Ba2Mg3HfZrCo2 (Pm) | PET-OMat-S (machine-learned potential) | compression modulus 38 GPa
Sn2GeSi (R3m, #160) | PET-OMat-S (machine-learned potential) | compression modulus 44 GPa
Ga2AsBi (P3m1, #156) | LDA | compression modulus 54 GPa
CaBeZnGe2 (P4/nmm) | PET-MAD-S 1.6 (machine-learned potential) | compression modulus 69 GPa
LiAgSe (P2_1, #4) | PBEsol | compression modulus 48 GPa
Cd4ZnTe5 (Imm2, #44) | PET-MAD-S 1.6 (machine-learned potential) | compression modulus 39 GPa
CdSnPAs (R3m) | PET-OMat-S (machine-learned potential) | compression modulus 46 GPa
Hf4TeSe6S (P3m1) | r2SCAN+rVV10 | compression modulus 32 GPa
Cd4HfSnO8 (P2/m) | MACE-MPA-0 (machine-learned potential) | compression modulus 132 GPa
RhCuAl4 (I422, #97) | PET-OMAD-S (machine-learned potential) | compression modulus 114 GPa
Cd4ZnHgTe6 (Pm, #6) | Stillinger-Weber (force field) | compression modulus 44 GPa
Be4CuZn (F-43m) | MACE-MPA-0 (machine-learned potential) | compression modulus 150 GPa